First-principles data

Crystal & Space group & Case & Theory & Remark & Emission width at 300 K (hole capture at charge 0) [eV] \\
\hline
Y4Hf3O12 & P-1 & Zr on Y's site, site 2i at 0.11 0.13 0.4 & r2SCAN with HSE06 band edges & further charges may be stable & 0.67 \\